Simulation summary

## one H substituting for O in amorphous In-Ga-Zn oxide (In:Ga:Zn = 1:1:2), defect charge 0, H bridging Zn and Ga at 1.63 and 1.77 Å respectively, H to nearest O 2.38 Å
r2SCAN results
remark: a learned potential made the glass
Bader charge on H: -0.42 e

## tantalum diboride (P6/mmm, No. 191), V_B–H complex, 3 Ta and 4 B around the hydrogen atom
r2SCAN results
remark: the real crystal is probably full of vacancies, unlike this ideal one
Bader charge on H: -0.40 e
Bader atomic volume of hydrogen: 3.4 Å³

## oxygen vacancy occupied by one hydrogen atom in amorphous InGaZnO4 (quench rate 3 K/ps), defect charge 0, H bridging Ga and In at 1.61 and 2.02 Å respectively, H to nearest O 2.40 Å
r2SCAN results
remark: a learned potential made the glass
Bader charge on H: -0.46 e

## one H sitting in an O vacancy of amorphous In-Zn oxide having In:Zn = 2:1, defect charge 0, H bridging Zn and In at 1.73 and 1.83 Å respectively, H to nearest O 2.24 Å
r2SCAN results
remark: a learned potential made the glass
Bader charge on H: -0.42 e

## interstitial H in amorphous In-Zn oxide (In:Zn = 1:2), charge 0, with H bonded to Zn at 1.69 Å, In at 2.06 Å, and 2.23 Å from the nearest O
r2SCAN results
remark: a learned potential made the glass
Bader charge on H: -0.25 e

## Ni3Al (Pm-3m), interstitial H, most stable site, H next to 6 Ni
r2SCAN results
remark: run without spin, though r2SCAN would give the crystal moments
Bader charge on H: -0.21 e
Bader atomic volume of hydrogen: 2.6 Å³

## one H substituting for O in amorphous In-Ga-Zn oxide (In:Ga:Zn = 3:2:1), charge state 0, H–Ga bond 1.76 Å, H–In bonds 2.00 and 2.35 Å, shortest H–O distance 2.55 Å
r2SCAN results
remark: a learned potential made the glass
Bader charge on H: -0.48 e

## copper dialuminide (I4/mcm, No. 140), hydrogen interstitial defect (H_i), theta-phase crystal structure, 96 atomic sites per supercell
r2SCAN results
Bader charge on H: -0.90 e
shortest H-Al interatomic distance: 1.63 Å
number of nearest neighbors of the H atom: 2
relaxation volume ΔV_rel: 6.0 Å³
minimum eigenvalue of the force-dipole tensor: 1.2 eV
second principal value P2 of the elastic dipole tensor: 2.6 eV

## one hydrogen atom introduced into the amorphous Pd78Cu6Si16 structure, in one cell, at the highest saddle of the easiest endless path, with nearby atoms Cu 1.67, Pd 1.70, Pd 1.76 Å away
r2SCAN results
remark: a learned potential made the glass
H Bader charge: -0.10 e
approximate partial volume of H: 3.9 Å³
largest displacement of any host atom (here Pd): 0.23 Å

## rhodium monosilicide (Pnma, No. 62), V_Si–H complex, H at a site neighboring 3 Rh
r2SCAN results
Bader charge on H: -0.18 e
Bader atomic volume of hydrogen: 4.5 Å³

## an extra H atom in amorphous Ta50N32O18, in one cell, at the most stable site, with nearby atoms Ta 1.93, Ta 2.01, Ta 2.07 Å away
r2SCAN results
remark: a learned potential made the glass
H Bader charge: -0.53 e
approximate partial volume of H: 0.9 Å³
largest displacement of any host atom (here Ta): 0.15 Å

## vanadium aluminium carbide (P63/mmc, No. 194), H_i diffusion, highest-energy TS for 3D migration, H neighbors: 1 C
r2SCAN results
Bader charge on H: -0.13 e
Bader atomic volume of hydrogen: 2.1 Å³